Computed values

[r²SCAN] tetragonal Zr2Sn3Al3 (P-4m2): density of electronic states g(E) within roughly 0.2 eV on either side of the Fermi level = 0.483 states/eV per atom
[GLLB-SC] trigonal ZnSiN2 (P3m1), biaxially strained by +2.25% in the (0001) plane: calculated minimum direct energy gap = 1.586 eV
[HSE06@PBE] tetragonal Bi2O2Se (I4/mmm), under an applied pressure of 1.5 GPa: calculated minimum direct energy gap = 2.174 eV
[HSE06] cubic HAlO2 (Pa-3): calculated minimum direct energy gap = 7.311 eV
[LDA] hexagonal MnOsSn (P63/mmc): magnetization M = 0.9 μ_B/atom
[EAM (force field)] trigonal Ta2TiCo9 (P-3m1), uniaxial [0001] strain of +2.4%: mean atomic volume = 13 A^3/atom
[PET-OMat-S (machine-learned potential)] orthorhombic TiVGe2 (Pmmm), under an applied pressure of 6 GPa: mean atomic volume = 15 A^3/atom
[PBEsol] Ag3Cd (P63/mmc), -1% uniaxial strain along [11-20]: cell length a = 5.811 Å, lattice parameter c = 4.762 Å, density ρ = 10.48 g/cm³, avg. NN distance rNN = 2.862 Å, minimum distance from Cd to its nearest neighbors = 2.872 Å, distance from Cd to its farthest first-shell neighbor = 2.918 Å